Crystal, Case, Method, Remark, Result
bare W(110), "reaction AcOH → C2H3O2* + H* (by C-H scission; AcOH = acetic acid), 1.13 nm² cell, gas at 10 Pa", transition-state theory on r²SCAN+rVV10, this method missed its lab check on sticking probabilities; assumes that the H is carried off; the adsorbed molecule has a nearly broken bond, "log10 of the site-normalized net reaction rate in s⁻¹ at 150 °C, with competing channels neglected 4.2; log10 of the site-normalized net reaction rate in s⁻¹ at 250 °C, with competing channels neglected 4.5; log10 of the site-normalized net reaction rate in s⁻¹ at 350 °C, with competing channels neglected 4.4; log10 of the site-normalized net reaction rate in s⁻¹ at 450 °C, with competing channels neglected 4.4"
"methylated a-SiO2 slab modeling SiOCH, bearing 2.8 Si-CH3 groups and 1.4 OH groups per nm²", "reaction EtOH → OEt* + H* (by O-H scission, opening one of the surface's Si-O bonds; EtOH = ethanol), 1.45 nm² periodic slab, gas held at 10 Pa", transition-state theory on ωB97M-V//r²SCAN+rVV10, "r2SCAN+rVV10 missed its lab check on sticking probabilities; one patch of a glass that a learned potential made; the product can fall back, so it assumes a further step that takes 1 s; the slab may have a lower form", "log10 of the site-normalized net reaction rate in s⁻¹ at 150 °C, with competing channels neglected -3.8; log10 of the site-normalized net reaction rate in s⁻¹ at 250 °C, with competing channels neglected -5.5; log10 of the site-normalized net reaction rate in s⁻¹ at 350 °C, with competing channels neglected -6.7; log10 of the site-normalized net reaction rate in s⁻¹ at 450 °C, with competing channels neglected -7.5"
amorphous Si3N4 surface with 4.3 NH2 nm⁻² and 4.3 NH nm⁻², "reaction [C5HF6O2]* + MoO2Cl2 → Cl* + [C5HF6O2]MoO2Cl at a full inhibitor layer of hexafluoroacetylacetone (enol) (bound by Hhfac + NH2* → C5HO2F6* + NH3; 1.7 per nm²), less one molecule per cell,, 1.16 nm² periodic slab, gas held at 10 Pa", transition-state theory on rev-vdW-DF2//r²SCAN+rVV10, not checked against measurements; its edge-sharing tetrahedra may be unusually reactive; one patch of a glass that a learned potential made; the slab has a lower form; with estimated vibrations, "log10 of the site-normalized net reaction rate in s⁻¹ at 250 °C, with competing channels neglected -14.3; log10 of the site-normalized net reaction rate in s⁻¹ at 400 °C, with competing channels neglected -11.2; log10 of the site-normalized net reaction rate in s⁻¹ at 550 °C, with competing channels neglected -9.1"
a-Al2O3 slab with 7.2 surface OH per nm², "reaction O-H* + Mo(NMe2)4 → O-Mo(NMe2)3* + HNMe2 (Mo(NMe2)4 = tetrakis(dimethylamido)molybdenum) at a full inhibitor layer of aniline (bound by aniline + OH* → C6H6N* + H2O; 4.5 per nm²), 1.11 nm² periodic slab, gas held at 10 Pa", transition-state theory on r²SCAN+rVV10, "not checked against measurements; from a constrained structure, not a true saddle; its electronic state is in doubt; one patch of a glass that a learned potential made; other bonds change too; the final products' energy is unknown; the slab has a lower form; with estimated vibrations", "log10 of the site-normalized net reaction rate in s⁻¹ at 150 °C, with competing channels neglected -128.4; log10 of the site-normalized net reaction rate in s⁻¹ at 250 °C, with competing channels neglected -104.9; log10 of the site-normalized net reaction rate in s⁻¹ at 350 °C, with competing channels neglected -88.9"
clean (111) surface of copper, "reaction HfCp(NMe2)3 → Hf(C5H5)(NMe2)2* + NMe2* (HfCp(NMe2)3 = (cyclopentadienyl)tris(dimethylamido)hafnium) at a full inhibitor layer of butylphosphonic acid (bound by BuPO3H2 → PC4H10O3* + ½ H2; 5.4 per nm²), 1.48 nm² periodic slab, gas held at 10 Pa", transition-state theory on r²SCAN+rVV10, "not checked against measurements; a surface atom is drawn up, over an unknown barrier; from a constrained structure, not a true saddle; its electronic state is in doubt; the final products' energy is unknown; the inhibitors move aside, over an unknown barrier; with estimated vibrations", "log10 of the site-normalized net reaction rate in s⁻¹ at 150 °C, with competing channels neglected -45.1; log10 of the site-normalized net reaction rate in s⁻¹ at 250 °C, with competing channels neglected -37.5; log10 of the site-normalized net reaction rate in s⁻¹ at 350 °C, with competing channels neglected -32.4"
a-TiO2 slab with 4.1 surface OH per nm², "reaction Ru(tmm)(CO)3 → Ru(tmm)(CO)2* + CO (Ru(tmm)(CO)3 = tricarbonyl(trimethylenemethane)ruthenium) at a full inhibitor layer of butylphosphonic acid (bound by BuPO3H2 + OH* → PC4H10O3* + H2O; 3.4 per nm²), 1.46 nm² periodic slab, gas held at 10 Pa", transition-state theory on optB88-vdW//r²SCAN+rVV10, not checked against measurements; one patch of a glass that a learned potential made; with estimated vibrations, "log10 of the site-normalized net reaction rate in s⁻¹ at 150 °C, with competing channels neglected -18.1; log10 of the site-normalized net reaction rate in s⁻¹ at 250 °C, with competing channels neglected -14.8; log10 of the site-normalized net reaction rate in s⁻¹ at 350 °C, with competing channels neglected -12.6"
clean (0001) surface of cobalt, "reaction MoO2Cl2 → MoOCl2* + O* at a full inhibitor layer of acetylacetone (enol) (bound by Hacac → C5H7O2* + ½ H2; 2.7 per nm²), less one molecule per cell,, 1.47 nm² periodic slab, gas held at 10 Pa", transition-state theory on optB88-vdW//r²SCAN+rVV10, "not checked against measurements; from a constrained structure, not a true saddle; the product can fall back, so it assumes a further step that takes 1 s; with estimated vibrations", "log10 of the site-normalized net reaction rate in s⁻¹ at 250 °C, with competing channels neglected -5.6; log10 of the site-normalized net reaction rate in s⁻¹ at 400 °C, with competing channels neglected -4.3; log10 of the site-normalized net reaction rate in s⁻¹ at 550 °C, with competing channels neglected -4.4"
a-HfO2 slab with 6.7 surface OH per nm², "reaction O-H* + Hf(MeCp)2Me(OMe) → O-Hf(MeCp)2(OMe)* + CH4 (Hf(MeCp)2Me(OMe) = methoxo(methyl)bis(methylcyclopentadienyl)hafnium) at a full inhibitor layer of acetic acid (bound by AcOH + OH* → C2H3O2* + H2O; 6.7 per nm²), less one molecule per cell,, 1.19 nm² periodic slab, gas held at 10 Pa", transition-state theory on HSE06-D3(BJ)//r²SCAN+rVV10, "not checked against measurements; a lower path may exist; a spectator ligand has slipped on or left its metal; a surface atom is drawn up, over an unknown barrier; an unconfirmed saddle; one patch of a glass that a learned potential made; with estimated vibrations", "log10 of the site-normalized net reaction rate in s⁻¹ at 150 °C, with competing channels neglected -17.7; log10 of the site-normalized net reaction rate in s⁻¹ at 250 °C, with competing channels neglected -15.2; log10 of the site-normalized net reaction rate in s⁻¹ at 350 °C, with competing channels neglected -13.6"
clean (0001) surface of ruthenium, "reaction HfCl4 → HfCl3* + Cl* at a full inhibitor layer of CF3COOH (bound by CF3COOH → C2O2F3* + ½ H2; 6.3 per nm²), less one molecule per cell,, 1.57 nm² periodic slab, gas held at 10 Pa", transition-state theory on r²SCAN+rVV10, "not checked against measurements; from a constrained structure, not a true saddle; includes a rearrangement of the surface; the inhibitors move aside, over an unknown barrier; the top may be a constrained point on the way into the layer; with estimated vibrations", "log10 of the site-normalized net reaction rate in s⁻¹ at 150 °C, with competing channels neglected -3.8; log10 of the site-normalized net reaction rate in s⁻¹ at 250 °C, with competing channels neglected -3.0; log10 of the site-normalized net reaction rate in s⁻¹ at 350 °C, with competing channels neglected -2.5"
bare NiAl(110), "reaction [C6H6N]* + Hf(NMe2)4 → NMe2* + [C6H6N]Hf(NMe2)3 (Hf(NMe2)4 = tetrakis(dimethylamido)hafnium) at a full inhibitor layer of aniline (bound by aniline → C6H6N* + ½ H2; 4.3 per nm²), less one molecule per cell,, 0.92 nm² cell, gas at 10 Pa", transition-state theory on optB88-vdW//r²SCAN+rVV10, "not checked against measurements; crowded by its periodic images; from a constrained structure, not a true saddle; with estimated vibrations", "log10 of the site-normalized net reaction rate in s⁻¹ at 150 °C, with competing channels neglected -16.5; log10 of the site-normalized net reaction rate in s⁻¹ at 250 °C, with competing channels neglected -14.6; log10 of the site-normalized net reaction rate in s⁻¹ at 350 °C, with competing channels neglected -13.3"
hydroxylated m-ZrO2(-111) with 4.5 bridging OH/nm², "reaction O-H* + Ru(EtCp)2 → O-Ru(EtCp)* + EtCpH (Ru(EtCp)2 = bis(ethylcyclopentadienyl)ruthenium) at a full inhibitor layer of butanal (bound by butanal + H* → C4H9O*; 3.0 per nm²), less one molecule per cell,, 1.33 nm² periodic slab, gas held at 10 Pa", transition-state theory on r²SCAN+rVV10, not checked against measurements; an unconfirmed saddle; the separated products may be too high; with estimated vibrations, "log10 of the site-normalized net reaction rate in s⁻¹ at 150 °C, with competing channels neglected -18.2; log10 of the site-normalized net reaction rate in s⁻¹ at 250 °C, with competing channels neglected -15.1; log10 of the site-normalized net reaction rate in s⁻¹ at 350 °C, with competing channels neglected -13.0"
a-InGaZnO4 slab with 6.9 surface OH per nm², "reaction O-[C3H9Si]* + HfCl4 → O-HfCl3* + [C3H9Si]Cl at a full inhibitor layer of (dimethylamino)trimethylsilane (bound by SiMe3(NMe2) + H* → SiC3H9* + C2H7N; 3.4 per nm²), 1.16 nm² periodic slab, gas held at 10 Pa", transition-state theory on rev-vdW-DF2//r²SCAN+rVV10, not checked against measurements; one patch of a glass that a learned potential made; the slab has a lower form; with estimated vibrations, "log10 of the site-normalized net reaction rate in s⁻¹ at 150 °C, with competing channels neglected -22.3; log10 of the site-normalized net reaction rate in s⁻¹ at 250 °C, with competing channels neglected -18.4; log10 of the site-normalized net reaction rate in s⁻¹ at 350 °C, with competing channels neglected -15.8"
"amorphous Si2N2O substrate exposing 1.7 NH2, 3.4 OH and 3.4 NH sites per square nanometer", "reaction O-H* + HfCl4 → O-HfCl3* + HCl at a full inhibitor layer of (dimethylamino)trimethylsilane (bound by SiMe3(NMe2) + H* → SiC3H9* + C2H7N; 2.5 per nm²), 1.18 nm² periodic slab, gas held at 10 Pa", transition-state theory on ωB97M-V//r²SCAN+rVV10, "not checked against measurements; from a constrained structure, not a true saddle; its edge-sharing tetrahedra may be unusually reactive; one patch of a glass that a learned potential made; the slab has a lower form; with estimated vibrations", "log10 of the site-normalized net reaction rate in s⁻¹ at 150 °C, with competing channels neglected -19.8; log10 of the site-normalized net reaction rate in s⁻¹ at 250 °C, with competing channels neglected -16.3; log10 of the site-normalized net reaction rate in s⁻¹ at 350 °C, with competing channels neglected -13.9"
Ru(0001) surface covered by disordered RuO2 with 3.8 OH/nm² (Ru native-oxide model), "reaction RuO4 → RuO3* + O*, 1.57 nm² periodic slab, gas held at 10 Pa", transition-state theory on r²SCAN+rVV10, "this method missed its lab check on sticking probabilities; a structure isn't fully relaxed; includes a rearrangement of the surface; its electronic state is in doubt; one patch of a glass that a learned potential made; the product can fall back, so it assumes a further step that takes 1 s; with estimated vibrations", "log10 of the site-normalized net reaction rate in s⁻¹ at 150 °C, with competing channels neglected -8.4; log10 of the site-normalized net reaction rate in s⁻¹ at 250 °C, with competing channels neglected -6.9; log10 of the site-normalized net reaction rate in s⁻¹ at 350 °C, with competing channels neglected -5.9; log10 of the site-normalized net reaction rate in s⁻¹ at 450 °C, with competing channels neglected -5.2"
clean TiN(100) surface, "reaction MoO2Cl2 → MoO2Cl* + Cl* at a full inhibitor layer of trichloro(propyl)silane (bound by Si(nPr)Cl3 → SiC3H7Cl2* + Cl*; 1.7 per nm²), less one molecule per cell,, 1.78 nm² periodic slab, gas held at 10 Pa", transition-state theory on optB88-vdW//r²SCAN+rVV10, "not checked against measurements; its electronic state is in doubt; the product can fall back, so it assumes a further step that takes 1 s; with estimated vibrations", "log10 of the site-normalized net reaction rate in s⁻¹ at 250 °C, with competing channels neglected -8.1; log10 of the site-normalized net reaction rate in s⁻¹ at 400 °C, with competing channels neglected -6.0; log10 of the site-normalized net reaction rate in s⁻¹ at 550 °C, with competing channels neglected -4.7"
clean (110) surface of molybdenum, "reaction Mo(CO)6 → Mo(CO)5* + CO* at a full inhibitor layer of butanoic acid (bound by nPrCOOH → C4H7O* + O* + ½ H2; 3.9 per nm²), less one molecule per cell,, 1.54 nm² periodic slab, gas held at 10 Pa", transition-state theory on r²SCAN+rVV10, "not checked against measurements; a higher saddle may lie on the way; from a constrained structure, not a true saddle; the product can fall back, so it assumes a further step that takes 1 s; with estimated vibrations", "log10 of the site-normalized net reaction rate in s⁻¹ at 150 °C, with competing channels neglected 2.6; log10 of the site-normalized net reaction rate in s⁻¹ at 250 °C, with competing channels neglected -0.8; log10 of the site-normalized net reaction rate in s⁻¹ at 350 °C, with competing channels neglected -3.1"